[r2SCAN meta-GGA] AlY (space group Pm-3m), (110) surface, 15.1 Å film (remark: doubtful: it includes the strain energy of another functional's geometry): surface energy per unit area = 1.1 J/m^2
[r²SCAN+SOC] Zn5Cu4Rh(101) surface (space group P4/mmm, tetragonal), slab thickness = 8.7 Å (remark: doubtful: it includes the strain energy of another functional's geometry): surface energy per unit area = 1.7 J/m^2
[HSE06 hybrid DFT] InCaCsBr6(11-20) surface (space group P312, trigonal), slab thickness = 7.2 Å: surface energy per unit area = 0.1 J/m^2
[r²SCAN+D4] GaInZn2Sr(010) surface (space group Imm2, orthorhombic), slab thickness = 8.7 Å: surface energy per unit area = 1.0 J/m^2
[TM] CoZrGe(001) surface (space group P4/nmm, tetragonal), slab thickness = 12.8 Å (remark: doubtful: it includes the strain energy of another functional's geometry): surface energy per unit area = 1.7 J/m^2
[DFT-LDA] SnCdK2S4(100) surface (space group I-4, tetragonal), slab thickness = 7.2 Å (remark: doubtful: it includes the strain energy of another functional's geometry): surface energy per unit area = 0.3 J/m^2
[PET-MAD-S 1.6 (machine-learned potential)] AlInAsSb(100) surface (space group Pmn21, orthorhombic), slab thickness = 10.8 Å: surface energy per unit area = 0.5 J/m^2
[DFT-LDA] Sc6Se2S3 (space group C2/m), (010) surface, 5.5 Å film (remark: doubtful: it includes the strain energy of another functional's geometry): surface energy per unit area = 1.3 J/m^2
[MACE-MPA-0 (machine-learned potential)] AuCs5Br4(110) surface (space group I4/mmm, tetragonal), slab thickness = 14.4 Å: surface energy per unit area = 0.1 J/m^2
[PET-OMat-S (machine-learned potential)] RuV2(10-10) surface (space group P-3m1, trigonal), slab thickness = 10.7 Å: surface energy per unit area = 2.7 J/m^2
[r2SCAN meta-GGA] SnPb2Mg2S5(11-20) surface (space group R-3m, rhombohedral), slab thickness = 7.9 Å (remark: doubtful: it includes the strain energy of another functional's geometry): surface energy per unit area = 0.2 J/m^2
[PET-OMat-S (machine-learned potential)] TiRhSi (space group Pnma), (100) surface, 9.3 Å film: surface energy per unit area = 2.3 J/m^2
[HSE06 hybrid DFT] Sn2CaS3(110) surface (space group I4/mmm, tetragonal), slab thickness = 5.7 Å (remark: doubtful: the reference from which the result counts may be unsound): surface energy per unit area = 0.1 J/m^2
[BEEF-vdW] IrCs2ClBr5(100) surface (space group I4mm, tetragonal), slab thickness = 3.7 Å (remark: doubtful: it includes the strain energy of another functional's geometry): surface energy per unit area = 0.2 J/m^2
[HSE06 hybrid DFT] L21 GaNi2V(110) surface, slab thickness = 8.1 Å (remark: doubtful: it includes the strain energy of another functional's geometry): surface energy per unit area = 2.1 J/m^2
[SCAN+rVV10] Pt2HfMgSb2(110) surface (space group I-42d, tetragonal), slab thickness = 4.5 Å (remark: doubtful: it includes the strain energy of another functional's geometry): surface energy per unit area = 1.5 J/m^2
[r2SCAN meta-GGA] Bi2Sr4O(100) surface (space group I4mm, tetragonal), slab thickness = 7.5 Å: surface energy per unit area = 0.8 J/m^2
[SevenNet-0 (machine-learned potential)] NiSn2F6(10-10) surface (space group P-3, trigonal), slab thickness = 10.1 Å: surface energy per unit area = 0.2 J/m^2
[HSE06 hybrid DFT] AuPtW(100) surface (space group P4/nmm, tetragonal), slab thickness = 4.2 Å (remark: doubtful: it includes the strain energy of another functional's geometry): surface energy per unit area = 2.2 J/m^2
[PET-OMat-S (machine-learned potential)] ZnTe(110) surface (space group F-43m, cubic), slab thickness = 4.3 Å: surface energy per unit area = 0.2 J/m^2 [observed: surface energy 0.56 J/m² ((110) face, fracture energy, fracture experiments)]
[HSE06 hybrid DFT] Zn4Cu2Mg(101) surface (space group I4/mmm, tetragonal), slab thickness = 7.7 Å (remark: doubtful: it includes the strain energy of another functional's geometry): surface energy per unit area = 1.1 J/m^2
[HSE06 hybrid DFT] L12 Rh3Nb(311) surface, slab thickness = 3.5 Å (remark: doubtful: it includes the strain energy of another functional's geometry): surface energy per unit area = 2.9 J/m^2
[vdW-DF2] HfZnN2(11-20) surface (space group P3m1, trigonal), slab thickness = 6.5 Å (remark: doubtful: it includes the strain energy of another functional's geometry): surface energy per unit area = 1.5 J/m^2
[GGA-PBEsol] AlV2C(11-20) surface (space group R3m, rhombohedral), slab thickness = 5.8 Å: surface energy per unit area = 3.1 J/m^2